Computed values

[DFT-PBEsol] Cu1 Ge1 Si1 Ti1 [P4/nmm, #129]: frequency of the lowest Γ-point optical mode (negative values denote imaginary frequencies) = 129.5 cm-1
[DFT-PBEsol] F2 Tl1 V1 [R-3m, #166], (11-20) surface plane, 8.2 Å thick: work function = 3.21 eV
[DFT-PBEsol] B2 Ba2 O6 Sr1 [C2/m, #12] (remark: doubtful): directional harmonic mean hole mass ⟨1/m_h*⟩⁻¹ = 1.771 m_e
[rev-vdW-DF2] L12 PdCu3, ruthenium atom occupying a copper lattice site, 1 out of 24 (remark: doubtful): cell spin magnetic moment = 0.828 μ_B
[DFT-PBEsol] Cu3 Ni13 [Amm2, #38], lithium atom occupying a nickel lattice site (site 2 of 7), 1 out of 26: energy of substitution = 0.11 eV
[DFT-PBEsol] Mg1 Rh1 Ru1 Zr1 [P4mm, #99], copper atom occupying a magnesium lattice site, 1 out of 8: energy of substitution = 1.16 eV
[DFT (LDA)] 1T-vanadium(IV) selenide: near-Fermi-level density of states (DOS, window half-width ≈ 0.4 eV) = 0.724 states/eV per atom, spin polarisation near the Fermi level = 18.08 %, maximum local spin moment = 0.816 μ_B
[DFT-HSE06] La4 Sb2 Sn1 [I-42d, #122]: near-Fermi-level density of states (DOS, window half-width ≈ 0.4 eV) = 0.770 states/eV per atom
[HSEsol] Fe3 Mn5 [Cmmm, #65], neutral nitrogen interstitial, 32-atom supercell (remark: doubtful: the result may owe much to the strain of another method's geometry): cell spin magnetic moment = 108.3 μ_B, maximum local spin moment = 3.758 μ_B
[PBEsol+DMFT] Ni1 O6 Pb2 Pt1 [R3, #146], neutral lead vacancy defect (site 1 of 2), 40-atom supercell (remark: not the ground state): largest long-lived d-shell local moment in the paramagnetic state = 1.838 μ_B, largest instantaneous d-shell magnetic moment = 1.894 μ_B
[DFT-PBEsol] Te2 V1 Zr6 [P-62m, #189], bromine atom occupying a tellurium lattice site, 25% Br-doped: near-Fermi-level density of states (DOS, window half-width ≈ 0.4 eV) = 0.917 states/eV per atom
[DFT-PBEsol] Cu1 Ga1 Zr4 [P4/mcc, #124]: near-Fermi-level density of states (DOS, window half-width ≈ 0.4 eV) = 1.169 states/eV per atom, modulus of rigidity (Hill average) = 25.21 GPa, modulus of elasticity (Hill average) = 70.51 GPa, C11 = 159.7 GPa, C12 = 93.97 GPa, C13 = 100.7 GPa
[DD-r2SCANH] SrCaCu2F8 [I-4], In substituting for Cu (site 2 of 2), 1 in 8: computed ε(lowest unoccupied) − ε(highest occupied) = 4.527 eV, cell spin magnetic moment = 6 μ_B, maximum local spin moment = 0.888 μ_B
[PBEsol+SOC] Fe2Al [P-3m1], (0001) surface, 5.1 Å film: magnetization M = 1.54 Bohr magnetons per atom
[DFT-PBEsol] Au3 Bi3 In2 [Pmmm, #47]: volume = 23.6 Å3/atom
[Hartree-Fock] alpha-lanthanum metaborate, arsenic atom occupying an oxygen lattice site (site 1 of 3), 1 out of 36: cell spin magnetic moment = 1 μ_B, maximum local spin moment = 0.306 μ_B
[optB86b-vdW] Pt1 Rh2 Ru1 [I4/mmm, #139], (100) surface plane, 7.6 Å thick: work function = 5.43 eV
[HSE12s+SOC] Pt1 Sr1 Zn1 [P-6m2, #187], (11-20) surface plane, 8.6 Å thick (remark: doubtful): near-Fermi-level density of states (DOS, window half-width ≈ 0.2 eV) = 0.426 states/eV per atom
[DFT-r2SCAN] Mo1 S3 Se1 W1, arsenic atom occupying a sulfur lattice site (site 2 of 3) in a sheet, 5.56% As-doped: thickness t measured between outermost atomic centres = 3.492 Å, average of the 3 shortest interatomic distances from the doping site = 2.566 Å, per-atom area change ΔA/A_0 = 0.332 %
[BEEF-vdW] Ag2 Mg1 Sr1 Zn2 [P-3m1, #164], (10-10) surface plane, 11.7 Å thick: work function = 4.11 eV
[HSEsol] rock-salt InP [Fm-3m], As substituting for P, 1 in 27 (remark: doubtful): near-Fermi-level density of states (DOS, window half-width ≈ 0.4 eV) = 0.337 states/eV per atom
[DFT-r2SCAN] Ge13 Si1 [R3, #146], neutral germanium vacancy defect (site 5 of 5), supercell of 42 atoms, under silicon-rich conditions (remark: doubtful): energy of formation = 3.13 eV
[SG4] Sr2SnS3 [C2/c], (001) surface, 15.9 Å film: electron affinity χ = 1.58 eV
[r2SCAN+rVV10] Mo1 Nb2 S8 Zr1 [P3m1, #156], chromium atom occupying a niobium lattice site (site 1 of 2), 1 out of 6 (remark: doubtful: it includes the strain energy of another functional's geometry): energy of substitution = 1.29 eV